Calculated properties

We ran HSE06 hybrid DFT on Ge2WO5 in P21/c and found that its calculated bandgap is 3.2 eV.
We ran rev-vdW-DF2 on monoclinic Pb₂Se₃ in C2/m, monoclinic (no spin) and found that its cell volume per atom is 29 A^3/atom.
We ran r2SCAN+rVV10 on orthorhombic BaAg₄Se₃ in Cmcm, orthorhombic and found that its bulk elastic modulus is 53 GPa.
We ran DD-r2SCANH with spin-orbit coupling on RaMg2Sb2O8 in R-3 and found that its calculated bandgap is 5.5 eV.
When the (20-23) surface of ZrAuGa in P-6m2 is calculated with DFT (PBEsol), the surface energy is 1.8 J/m².
We ran r2SCAN meta-GGA on the (0 1 1) surface of orthorhombic BaYCuTe₃ in Cmcm, orthorhombic and found that its surface energy is 0.4 J/m².
When the (022̄1) surface of rhombohedral Bi₂CuFeO₆ in R3, rhombohedral is calculated with r2SCAN+U, the surface energy is 0.9 J/m².
When cubic Mn₃CoSi in P2₁3, cubic is calculated with DFT (PBEsol) (remark: the magnetic order is undecided), the maximum local magnetic moment is 2.17 Bohr magnetons, the saturation magnetization is 0.27 T, the absolute value of the spin polarization at EF is 4 % and the min(E_non-FM) − EFM is -34 meV per magnetic atom.
We ran r2SCAN meta-GGA on tetragonal AgInGeSe₄ in I4̄, tetragonal and found that its cell volume per atom is 27 A^3/atom.
When BaAu2SnS4 in I222 is calculated with phonons at Γ and the response to a field (r2SCAN+rVV10), the zero-frequency dielectric constant ε(0) given to AMSET is 11.6 and the effective polar-optical-phonon (POP) energy is 14 meV.
We ran r2SCAN meta-GGA on hexagonal Co₂Ge and found that its maximum local magnetic moment is 1.57 Bohr magnetons, its saturation magnetization is 0.00 T, its absolute value of the spin polarization at EF is 0.00 % and its min(E_non-FM) − EFM is -40 meV per magnetic atom.
We ran r2SCAN+U+rVV10 on tetragonal MoO(PO₄) in P4/n, tetragonal and found that its bulk elastic modulus is 68 GPa.